Simulation summary

| compound | space group | theory | result |
|---|---|---|---|
| monoclinic lithium indium phosphate | - | DFT-r2SCAN | hole mass (along b) 3.2 m_e |
| C12H16FNO4 | P-1 | r2SCAN+rVV10 | hole mass (at 4° from a) 3.2 m_e; hole mass (at 9° from [011]) 19 m_e |
| RbSiH3 | P21/m | DFT-r2SCAN | hole mass (at 21° from the normal to the bc plane) 0.68 m_e; hole mass (along b) 1.4 m_e; hole mass (at 8° from [10−1]) 3.0 m_e |
| BaLaCuO3 | Cmcm | DFT-r2SCAN | hole mass (along c) 1.8 m_e; hole mass (along a) 6.7 m_e; hole mass (along b) 18 m_e |
| Rb3Pm3PaS8 | R-3m | r2SCAN+rVV10 | hole mass (in the ab plane) 41 m_e |
| yttrium uranium oxide Y3UO7 | Cmcm | r2SCAN+U | hole mass (along c) 5.5 m_e |
| MnFe2Ti3(PO4)6 | P1 | r2SCAN+U | hole mass (along [01−1]) 45 m_e |
| CoV2O6 (cobalt metavanadate) | Amm2 | r2SCAN+U | hole mass (along b) 2.3 m_e; hole mass (along c) 3.7 m_e; hole mass (along a) 5.4 m_e |